Simulation summary

[HSE06] m-hafnia, Nb–La complex (Nb_Hf–La_Hf), charge -1, spin 1/2, about C1 symmetry, nucleus: Hf with 7 O at 2.04 to 2.25 Å, 3.51 Å from the atom with the most spin (remark: hardly checked against measurements for such a metal; the isotropic part lacks core polarization): smallest-magnitude principal value of the ¹⁷⁷Hf hyperfine tensor = 5.85 MHz, ¹⁷⁷Hf HFC principal value A_ii (second largest in magnitude) = 6.30 MHz, ¹⁷⁷Hf HFC principal value A_ii (greatest in magnitude) = 6.86 MHz